Calculated properties

DD-PBE0 on HSE06 geometries run on m-zirconium oxide, Co_Zr defect, charge +1, spin 2, about C1 symmetry, nucleus: Zr with 7 O at 2.04 to 2.28 Å, 3.15 Å from the atom with the most spin (remark: hardly checked against measurements for such a metal; a lower, rearranged state exists; the ground state is unsure; the isotropic part lacks core polarization) finished: anisotropic component (A∥ − A_iso)/2 of the ⁹¹Zr hyperfine tensor = -0.73 MHz
PBEsol on HSE06 geometries run on HZO (space group No. 7), F_O-F_O complex, polar orthorhombic phase, Hf and Zr in alternate (001) planes, charge +1, spin 1/2, on the O site with 1 Hf and 2 Zr at a mean 2.11 Å and the O site with 2 Hf and 1 Zr at a mean 2.11 Å, about C1 symmetry, nucleus: Zr with 5 O at 2.13 to 2.22 Å and 2 F at 2.18 to 2.33 Å, with the most spin (remark: hardly checked against measurements for such a metal; this charge is never the stable one; the orbital term is left out, and may be large; the isotropic part lacks core polarization) finished: anisotropic component (A∥ − A_iso)/2 of the ⁹¹Zr hyperfine tensor = -17.1 MHz